{"compound": "Mg₄SeTe₃", "space_group": "P6₃mc", "method": "MS2", "enthalpy of mixing ΔH_mix from the P63mc end members MgTe and MgSe [meV atom⁻¹]": 8.957}